* tetragonal Al2Ag2Sr (space group #139), (100) surface, thickness t = 4.3 Å: DFT-LDA (remark: doubtful: it includes the strain energy of another functional's geometry) specific surface energy 1.08 J/m²
* MnKF3, (100) film, thickness of about 9 Å, with substitution of the outermost F by Cl: DFT-LDA electron affinity χ 4.00 eV